{"formula": "InGaZnO4", "sg": "P2/m, No. 10", "case": "tin substitutional on indium paired with a lithium substitutional on zinc, ordered cation arrangement, at the In site with 6 O nearest neighbours, mean distance 2.19 Å, net magnetization 1 μB in charge state +1 and 0 μB in charge state 0, metastable structure in charge state +1", "xc": "DD-r2SCAN", "remark": "the pair isn't bound at some charges; such values missed their lab check", "effective phonon energy (charge +1, along the +1/0 configuration coordinate) [meV]": 29, "relaxation energy (charge 0, from the geometry of charge +1) [eV]": 1.33, "Huang Rhys factor (charge 0, from the geometry of charge +1)": 36, "effective phonon energy (charge 0, along the +1/0 configuration coordinate) [meV]": 33, "emission width at 0 K (electron capture at charge +1) [eV]": 0.54}
{"formula": "HfZrO4", "sg": "Pc", "case": "Mg on Hf's site next to interstitial H, net spin 1 μB at charge +2 and 0 μB at charge +1, in a metastable form at charge +1", "xc": "r2SCAN", "remark": "one charge would lose its carrier to a band; such values missed their lab check", "effective phonon energy (charge +2, along the +2/+1 configuration coordinate) [meV]": 27, "relaxation energy (charge +1, from the geometry of charge +2) [eV]": 1.14, "Huang Rhys factor (charge +1, from the geometry of charge +2)": 30, "effective phonon energy (charge +1, along the +2/+1 configuration coordinate) [meV]": 32, "emission width at 0 K (electron capture at charge +2) [eV]": 0.54}